Simulation summary

TiSiC2 (P3m1), ε_biax = +1.5% in the (0001) plane by PBE+D2 -> mean electron mass 0.29 m_e
In2AlAs3 (Pm) by MS2 -> mean electron mass 0.05 m_e
zabuyelite (Li2CO3) (C2/c) by DFT (PBE) -> mean electron mass 1.86 m_e
ordered MgSn0.5Si0.5N2 (I-4) by DFT-LDA -> mean electron mass 0.28 m_e
BaCd2P2 (P-3m1), +1.6% biaxial strain in the (0001) plane, other dimensions held by DFT (PBE) (remark: doubtful) -> mean electron mass 0.14 m_e
ordered MgSn0.5Ge0.5O2 (Cm), uniaxial strain ∥ [100]: -3% by DFT-LDA -> mean electron mass 2.16 m_e
tantalum(V) nitride (Cmcm), ε_biax = -1% in the (001) plane by DFT (PBEsol) -> mean electron mass 0.37 m_e
ordered W0.25Mo0.75Se2 (Imm2), ε_biax = +1.6% in the (010) plane by GFN1-xTB (tight binding) -> mean electron mass 0.85 m_e
ordered Hf0.25Zr0.25Ti0.5O2 (Amm2) by DFT (PBEsol) (remark: doubtful) -> mean electron mass 1.01 m_e
scandium aluminate (R3c) by DFT-LDA (remark: doubtful) -> mean electron mass 2.64 m_e
ordered ScGe0.5Sn0.5O3 (R3) by DFT (PBE) -> mean electron mass 0.84 m_e
Mg2C (Fm-3m), -2.4% uniaxial strain along [001] by DFT-LDA -> mean electron mass 0.27 m_e